Computed values

At the r2SCAN+SOC level, CdBeS2 [Pmc21] shows a hole-band spin splitting of 0.00 meV and a conduction-band spin splitting Δ_c of 0.00 meV.
According to r2SCAN+rVV10, Cl6GaNa2Y [#146] has a theoretical electronic band gap of 4.16 eV.
At the r2SCAN level, Ag6MgZn5 [#65] shows a V_zz(Mg) of 0.07 ×10²¹ V/m², a Mg quadrupolar asymmetry parameter η_Q of 0.10, a magnitude of C_Q(Mg) of 0.348 MHz and a highest-frequency Mg NQR line of 0.104 MHz.
At the r2SCAN level, Ag4Au2Sr [#65] shows a R(450 nm) of 63 %, a R(550 nm) of 72 %, a R(633 nm) of 71 % and a R(650 nm) of 70 %.
According to r2SCAN+rVV10, Bi3Ca6O2 [#139] has a stiffness matrix element C11 of 68.4 GPa, a stiffness matrix element C12 of 52.9 GPa, a stiffness matrix element C13 of 29.2 GPa, a stiffness matrix element C33 of 86.7 GPa, a stiffness matrix element C44 of 21.0 GPa and a stiffness matrix element C66 of 47.8 GPa.
According to r2SCAN, CeHg4Pb [#191] has a Ce atomic magnetic moment μ(Ce) of 1.09 μB.
At the r2SCAN level, As3Sc10Se3 [#189] shows a stiffness matrix element C11 of 179 GPa, a stiffness matrix element C12 of 65.5 GPa, a stiffness matrix element C13 of 41.5 GPa, a stiffness matrix element C33 of 168 GPa and a stiffness matrix element C44 of 45.2 GPa.
According to r2SCAN, AgBa4In3 [#123] has a plasma energy ħω_p of 2.73 eV, a Fermi-surface rms average of v_F of 3.81 ×10⁵ m/s, a ρ_0λ product of 28.3 ×10⁻¹⁶ Ω m², a minimum plasma energy ħω_p of 2.29 eV, a largest intraband plasma frequency of 2.92 eV and a ρλ product along the best axis of 23.9 ×10⁻¹⁶ Ω m².